Calculations on the removal of one surface atom as SiCl4(g) on originally adsorbate-free Si(111) in the (2×2) adatom/rest-atom reconstruction, with 5.2 Cl nm⁻² added by adsorption (periodic surface cell, 1.53 nm² in area) with RPBE//r²SCAN+rVV10 (remark: not checked against measurements; a rebuilt layer, which a real surface needn't reach; an upper bound) yield an energy of removal at the most favourable site found, using surface ligands where any are needed of 4.05 eV.
Calculations on the removal of one surface atom as CCl(g) on initially bare diamond(100), with symmetric dimers (2×1), after adsorbing 7.9 HCl per nm² (periodic surface cell, 1.01 nm² in area) with rev-vdW-DF2//r²SCAN+rVV10 (remark: not checked against measurements; an upper bound; r2SCAN+rVV10's magnetism here may be an artefact) yield an energy of removal at the most favourable site found, using surface ligands where any are needed of 9.11 eV.
With rev-vdW-DF2//r²SCAN+rVV10, we obtain for the removal of one surface atom as GeO(g) on Ge(100)-(2×1), with one H on each dimer atom, after adsorbing 0.8 O per nm² (1.28 nm² cell) (remark: not checked against measurements; an upper bound) an energy of removal at the most favourable site found, using surface ligands where any are needed of 2.93 eV.
With r²SCAN+rVV10, we obtain for the removal of one surface atom as SrCl2(g) on initially clean SrO-terminated tetragonal SrTiO3(001) slab with 7.4 HCl per square nanometre adsorbed (periodic surface cell, 1.21 nm² in area) (remark: not checked against measurements; a rebuilt layer, which a real surface needn't reach; an upper bound) an energy of removal at the most favourable site found, using surface ligands where any are needed of 3.73 eV.
Calculations on the removal of one surface atom as GaF3(g) on GaN(0001) at 3 F per 4 top-layer Ga, in which 3.8 N atoms per nm² have each been replaced by 3 F (periodic surface cell, 1.05 nm² in area) with r²SCAN+rVV10 (remark: not checked against measurements; a rebuilt layer, which a real surface needn't reach; an upper bound; the polar slab has an unscreened field) yield an energy of removal at the most favourable site found, using surface ligands where any are needed of 3.03 eV.
Calculations on the removal of one surface atom as TaCl(g) on cubic TaN(100), initially unterminated, after 2.6 N/nm² were exchanged for 3 Cl each (periodic surface cell, 0.77 nm² in area) with rev-vdW-DF2//r²SCAN+rVV10 (remark: not checked against measurements; an upper bound; r2SCAN+rVV10's magnetism here may be an artefact; the starting surface has a lower form) yield an energy of removal at the most favourable site found, using surface ligands where any are needed of 8.22 eV.
Calculations on the removal of one surface atom as RuCl3(g) on Cl-covered Ru(10-10) at a coverage of 8.7 Cl atoms/nm², starting from the clean surface (periodic surface cell, 0.92 nm² in area) with rev-vdW-DF2//r²SCAN+rVV10 (remark: not checked against measurements; an upper bound; its electronic state is in doubt; r2SCAN+rVV10's magnetism here may be an artefact) yield an energy of removal at the most favourable site found, using surface ligands where any are needed of 7.75 eV.
Calculations on the removal of one surface atom as CoCl2(g) on initially bare Co(0001), after adsorbing 19.0 Cl per nm² (0.63 nm² cell) with RPBE//r²SCAN+rVV10 (remark: not checked against measurements; a lower structure may exist; a rebuilt layer, which a real surface needn't reach; an upper bound; its electronic state is in doubt; may include the layer's own relaxation) yield an energy of removal at the most favourable site found, using surface ligands where any are needed of 0.26 eV.
Calculations on the removal of one surface atom as H2O(g) on structurally rearranged OH-functionalized amorphous Ta2O5 that has adsorbed 4.7 HCl molecules per square nanometer (periodic surface cell, 1.27 nm² in area) with RPBE//r²SCAN+rVV10 (remark: not checked against measurements; a rebuilt layer, which a real surface needn't reach; an upper bound; one patch of a glass that a learned potential made; the starting surface has a lower form) yield an energy of removal at the most favourable site found, using surface ligands where any are needed of 0.36 eV.
Calculations on the removal of one surface atom as InO(g) on InP (110) surface, bare before adsorption, with 4.1 × 10¹⁴ O atoms/cm² adsorbed (periodic surface cell, 1.47 nm² in area) with rev-vdW-DF2//r²SCAN+rVV10 (remark: not checked against measurements; a rebuilt layer, which a real surface needn't reach; an upper bound) yield an energy of removal at the most favourable site found, using surface ligands where any are needed of 5.45 eV.
With rev-vdW-DF2//r²SCAN+rVV10, we obtain for the removal of one surface atom as ZrBr4(g) on hydroxylated m-ZrO2(001) (7.5 bridging OH nm⁻²) after exchange of 7.5 OH nm⁻² for Br (periodic surface cell, 1.07 nm² in area) (remark: not checked against measurements; an upper bound) an energy of removal at the most favourable site found, using surface ligands where any are needed of 3.58 eV.
Calculations on the removal of one surface atom as Rh(g) on H-covered Rh(100) at a coverage of 13.9 H atoms/nm², starting from the clean surface (periodic surface cell, 1.15 nm² in area) with r²SCAN+rVV10 (remark: not checked against measurements; an upper bound; r2SCAN+rVV10's magnetism here may be an artefact) yield an energy of removal at the most favourable site found, using surface ligands where any are needed of 7.29 eV.
With rev-vdW-DF2//r²SCAN+rVV10, we obtain for the removal of one surface atom as LaCl3(g) on 7.5 HCl nm⁻² on initially bare hexagonal La2O3(0001) (periodic surface cell, 1.20 nm² in area) (remark: not checked against measurements; a rebuilt layer, which a real surface needn't reach; an upper bound) an energy of removal at the most favourable site found, using surface ligands where any are needed of 6.49 eV.
Calculations on the removal of one surface atom as GeBr4(g) on initially bare (110) surface of rutile GeO2 after exchanging 5.6 oxygen atoms per square nanometer for 2 bromine atoms apiece (periodic surface cell, 1.07 nm² in area) with rev-vdW-DF2//r²SCAN+rVV10 (remark: not checked against measurements; a rebuilt layer, which a real surface needn't reach; an upper bound; sensitive to the slab's thickness) yield an energy of removal at the most favourable site found, using surface ligands where any are needed of 0.92 eV.
Calculations on the removal of one surface atom as InCl2(g) on initially bare In0.5Ga0.5As(110), after adsorbing 11.0 Cl per nm² (1.46 nm² cell) with RPBE//r²SCAN+rVV10 (remark: not checked against measurements; a rebuilt layer, which a real surface needn't reach; an upper bound; the alloy is an ordered stand-in) yield an energy of removal at the most favourable site found, using surface ligands where any are needed of 2.38 eV.
Calculations on the removal of one surface atom as H2O(g) on hydroxylated (111) surface of bixbyite Y2O3 with 3.1 bridging OH groups per nm², following adsorption of 2.1 HCl per nm² (periodic surface cell, 1.94 nm² in area) with RPBE//r²SCAN+rVV10 (remark: not checked against measurements; a rebuilt layer, which a real surface needn't reach; an upper bound) yield an energy of removal at the most favourable site found, using surface ligands where any are needed of 1.54 eV.
Calculations on the removal of one surface atom as AuF3(g) on F-covered Au(111) at a coverage of 27.5 F atoms/nm², starting from the clean surface (periodic surface cell, 0.87 nm² in area) with r²SCAN+rVV10 (remark: not checked against measurements; a rebuilt layer, which a real surface needn't reach; an upper bound) yield an energy of removal at the most favourable site found, using surface ligands where any are needed of 2.96 eV.
With rev-vdW-DF2//r²SCAN+rVV10, we obtain for the removal of one surface atom as WO2Cl2(g) on W(110), with half a layer of O in threefold hollows (2×1), after adsorbing 14.2 Cl per nm² (1.13 nm² cell) (remark: not checked against measurements; a rebuilt layer, which a real surface needn't reach; an upper bound) an energy of removal at the most favourable site found, using surface ligands where any are needed of 1.26 eV.
With r²SCAN+rVV10, we obtain for the removal of one surface atom as GeBr4(g) on 8.2 Br atoms nm⁻² on initially bare Si0.5Ge0.5(100) with p(2×2) buckled dimers (periodic surface cell, 1.23 nm² in area) (remark: not checked against measurements; a rebuilt layer, which a real surface needn't reach; an upper bound; one random arrangement of the alloy) an energy of removal at the most favourable site found, using surface ligands where any are needed of 4.61 eV.
With RPBE//r²SCAN+rVV10, we obtain for the removal of one surface atom as SiBr4(g) on rearranged clean β-Si3N4(0001) following N → 3 Br substitution at 4.0 sites/nm² (periodic surface cell, 1.50 nm² in area) (remark: not checked against measurements; a rebuilt layer, which a real surface needn't reach; an upper bound) an energy of removal at the most favourable site found, using surface ligands where any are needed of -0.90 eV.
With HSE06//r²SCAN+rVV10, we obtain for the removal of one surface atom as Si(g) on initially bare 4H-SiC(11-20) after adsorption of 7.5 S per nm² (periodic surface cell, 1.07 nm² in area) (remark: not checked against measurements; an upper bound) an energy of removal at the most favourable site found, using surface ligands where any are needed of 7.89 eV.
Calculations on the removal of one surface atom as ZrI4(g) on ZrN (100) surface, bare before adsorption, with 7.2 × 10¹⁴ I atoms/cm² adsorbed (periodic surface cell, 0.84 nm² in area) with rev-vdW-DF2//r²SCAN+rVV10 (remark: not checked against measurements; an upper bound) yield an energy of removal at the most favourable site found, using surface ligands where any are needed of 4.26 eV.
With rev-vdW-DF2//r²SCAN+rVV10, we obtain for the removal of one surface atom as AlCl3(g) on initially bare amorphous Al2O3, after adsorbing 5.4 HCl per nm² (1.11 nm² cell) (remark: not checked against measurements; a rebuilt layer, which a real surface needn't reach; an upper bound; one patch of a glass that a learned potential made) an energy of removal at the most favourable site found, using surface ligands where any are needed of 3.62 eV.
With r²SCAN+rVV10, we obtain for the removal of one surface atom as NH3(g) on AlN(0001) with every outermost Al singly capped (NH2:NH3 = 3:1), after adsorptive uptake of 2.0 HF nm⁻² (periodic surface cell, 1.00 nm² in area) (remark: not checked against measurements; an upper bound; the polar slab has an unscreened field) an energy of removal at the most favourable site found, using surface ligands where any are needed of 0.38 eV.